At the HSE level, the (010) surface of MgGa5 (C2/m) (8.0 Å film) (remark: doubtful: it includes the strain energy of another functional's geometry) shows a surface energy of 0.64 J/m². According to MS0, Al1 P3 Si1 (100) (Pnma) (slab thickness = 8.8 Å) (remark: doubtful: it includes the strain energy of another functional's geometry) has a surface energy of 0.79 J/m². At the r2SCAN+D4 level, gamma-BeCu (110) (slab thickness = 20.7 Å) (remark: doubtful: it includes the strain energy of another functional's geometry) shows a surface energy of 2.21 J/m². At the r²SCAN level, manganese tetraboride (010) (Pnnm) (slab thickness = 10.7 Å) (remark: doubtful) shows a surface energy of 4.02 J/m². According to r²SCAN, O1 Si1 Zr3 (100) (Cmcm) (slab thickness = 5.2 Å) has a surface energy of 1.98 J/m². According to MACE-MPA-0 (machine-learned potential), the (110) surface of HfTiCu (P4/nmm) (6.5 Å film) has a surface energy of 1.72 J/m². At the GGA-PBEsol level, zircon-type holmium orthovanadate (110) (slab thickness = 10.0 Å) shows a surface energy of 0.58 J/m². According to mBEEF, the (001) surface of CrSbS3 (Pnma) (12.5 Å film) (remark: doubtful: it includes the strain energy of another functional's geometry) has a surface energy of 0.08 J/m². According to r²SCAN, Ag1 Hf1 In1 S3 (010) (Cmcm) (slab thickness = 15.0 Å) (remark: doubtful: it includes the strain energy of another functional's geometry) has a surface energy of 0.40 J/m². At the GGA-PBEsol level, B1 Ir4 Mg2 Sc2 (101) (I4/mmm) (slab thickness = 18.7 Å) shows a surface energy of 1.62 J/m². At the PET-OMat-S (machine-learned potential) level, Ga1 Mn1 Ru1 Ta1 (110) (F-43m) (slab thickness = 8.5 Å) shows a surface energy of 2.00 J/m². At the TM level, Ag2 Ge1 S1 Te2 (010) (Cmc2_1) (slab thickness = 10.9 Å) (remark: doubtful: it includes the strain energy of another functional's geometry) shows a surface energy of 0.22 J/m².